DFT results

crystal & symmetry & case & theory & result \\
\hline
ordered RaZr$_{0.75}$Ti$_{0.25}$O$_{3}$ & P4/mmm & - & G0W0 with spin-orbit coupling & computed band gap 3.42 eV \\
Ir2 Nb1 & I4$_{1}$/amd & (116) surface & DFT (r2SCAN) & work function φ 5.00 eV \\